When a (001)-oriented surface of galena (lead monosulfide) (15.1 Å film) is calculated with r²SCAN+rVV10, the surface formation energy is 0.39 J/m2.

We ran DFT (PBEsol) on Cd₂HgS₂Se(112̄0) surface (space group #156) (8.5 Å film) (remark: doubtful: it includes the strain energy of another functional's geometry) and found that its surface formation energy is 0.31 J/m2.

We ran DFT (PBEsol) on arsenic at the sulfur position in Ag₂S (disilver sulfide) (space group #63) (under -1% of biaxial strain in the (001) plane, 25% As) and found that its average distance from the dopant site to its 5 nearest neighbors is 2.671 angstrom and its relative variation of the volume per atom is 7.192 %.

We ran PBE+D3(BJ) on a neutral sulfur vacancy in HfSSe (space group #156) (under +1% of biaxial strain in the (0001) plane, 27-atom cell, from the pure elements) and found that its defect formation enthalpy ΔHf is 4.12 eV.